DFT results

Rb$_{2}$PoBr$_{6}$ [Fm-3m, cubic], compare: elements; DFT-PBE; volume in PBE 39.16 Å³ per atom; formation energy in PBE -1.121 eV per atom
LuMg2 [I4/mmm]; DFT-r2SCAN; volume 25 Å³ per atom
As2TeSe2 [C2]; rev-vdW-DF2; formation energy -0.1 eV per atom
Cs$_{6}$FeCrS$_{6}$ [Cm, monoclinic]; DFT-r2SCAN; volume 35 Å³ per atom
KNaTa$_{2}$O$_{6}$ [Fm-3m, cubic]; DFT-r2SCAN; shear modulus 129.2 GPa; Young's modulus 322 GPa
K2Ni2(SeO3)3 [R3m]; DFT-r2SCAN; density 4.21 g/cm³; energy above competing phases 8 meV/atom; cohesive energy 4.00 eV/atom
CsTlO [C2/m, monoclinic]; r2SCAN+rVV10; formation energy -1.1 eV per atom
FeScBr [P4/nmm]; r2SCAN+rVV10; formation energy -0.7 eV per atom